DFT results

Co3Fe5 (Immm); r²SCAN; PDOS(EF) of iron 3d orbitals per eV per atom of Fe 0.30; PDOS(EF) of cobalt 3d orbitals per eV per atom of Co 0.12